HSE06 on r2SCAN geometries predicts that an O atom (bonded to 3 Ga; 3.06 Å from the defect) at an O vacancy (charge 0; the missing O was bonded to 1 In and 2 Ga; nearest metals Ga at 1.5 Å, In at 1.8 Å, Ga at 2.3 Å, Ga at 3.2 Å and Ga at 3.4 Å) in a-In-Ga-O (cation ratio In:Ga = 1:5) (remark: such values missed their lab check; a learned potential made the glass) has a ¹⁷O quadrupole coupling C_Q (eQV_zz/h) of 5.55 MHz.

DFT-r2SCAN predicts that Zr at the Σ7 (0001) twist grain boundary in hcp Ru (Ru substitutional site, 3.2 Å off the boundary plane, 1 solute/1.33 nm²) (remark: this method missed its lab check) has an E_seg vs. substitutional solute in bulk Ru (E_seg < 0: segregation favored) of 0.08 eV.